Formula  Space group  Method  Result
KPuSe4  #125  r2SCAN+rVV10 shifted to the HSE06 gap  direct optical absorption onset E_onset at 10 μm⁻¹ 2.66 eV
Na2Cu2PuS4  #12  r2SCAN shifted to the HSE06 gap  direct optical absorption onset E_onset at 10 μm⁻¹ 1.86 eV; coefficient of direct absorption for 589 nm light 19 per μm
CdTcO4Br  #12  r2SCAN shifted to the HSE06 gap  direct optical absorption onset E_onset at 10 μm⁻¹ 4.53 eV
Bi2V3(PO4)6  #1  r2SCAN+U shifted to the HSE06 gap  direct optical absorption onset E_onset at 10 μm⁻¹ 3.74 eV
V3O5F  #2  r2SCAN+U shifted to the HSE06 gap  direct optical absorption onset E_onset at 10 μm⁻¹ 1.39 eV
Rb2PtC2  #164  r2SCAN shifted to the HSE06 gap + SOC  direct optical absorption onset E_onset at 10 μm⁻¹ 1.94 eV; coefficient of direct absorption for 589 nm light 15 per μm
CsKGeBr4  #107  r2SCAN+rVV10 shifted to the HSE06 gap  direct optical absorption onset E_onset at 10 μm⁻¹ 2.03 eV
NbOF3  #63  r2SCAN+rVV10 shifted to the HSE06 gap  direct optical absorption onset E_onset at 10 μm⁻¹ 4.80 eV
NiInF6  P-1  r2SCAN+U shifted to the HSE06 gap  direct optical absorption onset E_onset at 10 μm⁻¹ 4.28 eV
BaCa2PuCl8  #10  r2SCAN+rVV10 shifted to the HSE06 gap  direct optical absorption onset E_onset at 10 μm⁻¹ 7.56 eV
K3BiNp2Se6  #12  r2SCAN+rVV10 shifted to the HSE06 gap  direct optical absorption onset E_onset at 10 μm⁻¹ 2.89 eV
C3H3AgN2O3S  #14  r2SCAN+rVV10 shifted to the HSE06 gap  direct optical absorption onset E_onset at 10 μm⁻¹ 5.55 eV
RbAuBr3  C2/m  r2SCAN+rVV10 shifted to the HSE06 gap  direct optical absorption onset E_onset at 10 μm⁻¹ 1.11 eV
CsLuMnS3  #63  r2SCAN+rVV10 shifted to the HSE06 gap  direct optical absorption onset E_onset at 10 μm⁻¹ 3.91 eV
AuPuBr6  C2/m  r2SCAN+rVV10 shifted to the HSE06 gap  direct optical absorption onset E_onset at 10 μm⁻¹ 2.31 eV
EuSc2Se4  #62  r2SCAN shifted to the HSE06 gap  direct optical absorption onset E_onset at 10 μm⁻¹ 1.88 eV
K2Tl2Se2S  C2/m  r2SCAN+rVV10 shifted to the HSE06 gap  direct optical absorption onset E_onset at 10 μm⁻¹ 0.90 eV; η_max of an ideal 0.5 μm thick solar cell (direct transitions only) 10.9 %
V3WSe8  #8  r2SCAN+rVV10 shifted to the HSE06 gap  direct optical absorption onset E_onset at 10 μm⁻¹ 1.25 eV